Calculated properties

CaZnMn₄Se₈ in F4̄3m; vdW-DF (remark: not the ground state; doubtful: it includes the strain energy of another functional's geometry); mixing enthalpy with respect to Fd3̄m ZnMn₂Se₄ and Fd3̄m CaMn₂Se₄: 0.956 meV per atom